Q: What does r2SCAN+rVV10 give for an N DB with two Si back bonds near the Si3N4/(001) Si interface (1.6 Å into the amorphous Si3N4 from interface 1, total charge 0, reaction: N-H + H′2 → N-H′ + HH′) (remark: one path at one site in one model; not checked against measurements)?
A: The ΔE = E_final − E_initial is 0.00 eV.

Task: estimate the r2SCAN+rVV10 result for CF2 on unpassivated, bare Ta(110) (coverage 0.81 per nm², reacted: split into CF (on Ta) and F (on Ta), 1 C-F bond opened) (remark: this method missed its lab check; other products may be lower).
Answer: energy of reactive adsorption from the gas phase, negative for exothermic adsorption -6.21 eV

Task: estimate the a collision-limit estimate on CCSD(T)//PBE0-D3(BJ) result for the gas-phase reaction GaCl2(OiPr) → GaCl(OiPr) + Cl (remark: not checked against measurements).
Answer: log₁₀ of the upper-bound high-pressure-limit rate coefficient in s⁻¹ at 200 °C -28.8, log₁₀ of the upper-bound high-pressure-limit rate coefficient in s⁻¹ at 300 °C -20.9 and log₁₀ of the upper-bound high-pressure-limit rate coefficient in s⁻¹ at 400 °C -15.3

Q: What does r2SCAN-D4//ωB97X-D3(BJ) give for the product complex (PC) for the ligand exchange AlH(CH3)2(g) + Si2H6(g) → AlH2(CH3)(g) + CH3SiH2SiH3(g) (singlet) (remark: not checked against measurements)?
A: The enthalpy minus the summed enthalpies of the isolated reactants, all at 298 K is -25.1 kJ mol⁻¹.